| Compound | Space group | Case | Method | Remark | Result |
|---|---|---|---|---|---|
| hafnium titanium germanide HfTiGe4 | Amm2 | - | DFT (r2SCAN) | - | net magnetic moment μ 0.0 Bohr magnetons per atom |
| Ca2V3O8 | C2/m | - | r2SCAN+rVV10 | the magnetic order is undecided | largest atom-resolved magnetic moment 0.80 μB; volume magnetization μ0M 0.23 T; magnetic energy difference ΔE = E_other − EFM (lowest-energy other order) 1 meV per magnetic atom |
| CdI2-type vanadium(II) iodide | - | (0001)-oriented surface | r2SCAN+rVV10 | - | ionization potential (IP) 5.2 eV |
| Cu4Zn3Ga2 | P4/mmm | - | r2SCAN+rVV10 | - | elastic shear modulus 44 GPa; Young's modulus E 118 GPa |